DFT results

With r2SCAN+U shifted to the HSE06 gap, we obtain for CsCdUBr₆ [P312] a calculated optical absorption onset relative to Eg of 0.20 eV, a direct-transition absorption onset at α = 10 × 10⁴ cm⁻¹ of 2.59 eV, a direct-transition absorption coefficient α(589 nm) of 0.00 per μm and an ideal PCE at 0.5 μm absorber thickness (direct transitions only) of 8.4 %. Calculations on Mn₃TeO₈ [P1] with r2SCAN+U shifted to the HSE06 gap yield a calculated optical absorption onset relative to Eg of 0.15 eV, a direct-transition absorption onset at α = 10 × 10⁴ cm⁻¹ of 2.55 eV, a direct-transition absorption coefficient α(589 nm) of 0.00 per μm and an ideal PCE at 0.5 μm absorber thickness (direct transitions only) of 14.0 %. Calculations on KLi₂Bi₃S₆ [C2/m] with r2SCAN shifted to the HSE06 gap yield a calculated optical absorption onset relative to Eg of 0.57 eV, a direct-transition absorption onset at α = 10 × 10⁴ cm⁻¹ of 3.08 eV, a direct-transition absorption coefficient α(589 nm) of 0.00 per μm and an ideal PCE at 0.5 μm absorber thickness (direct transitions only) of 11.4 %. With r2SCAN shifted to the HSE06 gap, we obtain for Pb(SH)₂ [Pm] a calculated optical absorption onset relative to Eg of 0.18 eV, a direct-transition absorption onset at α = 10 × 10⁴ cm⁻¹ of 2.87 eV, a direct-transition absorption coefficient α(589 nm) of 0.00 per μm and an ideal PCE at 0.5 μm absorber thickness (direct transitions only) of 17.1 %. Calculations on CsGdMnTe₃ [Cmcm] with r2SCAN+rVV10 shifted to the HSE06 gap yield a calculated optical absorption onset relative to Eg of 0.22 eV, a direct-transition absorption onset at α = 10 × 10⁴ cm⁻¹ of 2.60 eV, a direct-transition absorption coefficient α(589 nm) of 0.00 per μm and an ideal PCE at 0.5 μm absorber thickness (direct transitions only) of 12.3 %. With r2SCAN shifted to the HSE06 gap, we obtain for K₂MnH₅ [P4/mmm] a calculated optical absorption onset relative to Eg of 0.65 eV, a direct-transition absorption onset at α = 10 × 10⁴ cm⁻¹ of 3.52 eV, a direct-transition absorption coefficient α(589 nm) of 0.022 per μm and an ideal PCE at 0.5 μm absorber thickness (direct transitions only) of 8.6 %. With r2SCAN shifted to the HSE06 gap, we obtain for PdIrF₆ [R3̄] a calculated optical absorption onset relative to Eg of 0.08 eV, a direct-transition absorption onset at α = 10 × 10⁴ cm⁻¹ of 2.93 eV, a direct-transition absorption coefficient α(589 nm) of 5.5 per μm and an ideal PCE at 0.5 μm absorber thickness (direct transitions only) of 18.4 %. Calculations on LiTlHgS2 [C2/m] with r2SCAN+rVV10 shifted to the HSE06 gap yield a calculated optical absorption onset relative to Eg of 0.52 eV, a direct-transition absorption onset at α = 10 × 10⁴ cm⁻¹ of 2.64 eV, a direct-transition absorption coefficient α(589 nm) of 0.00 per μm and an ideal PCE at 0.5 μm absorber thickness (direct transitions only) of 13.1 %.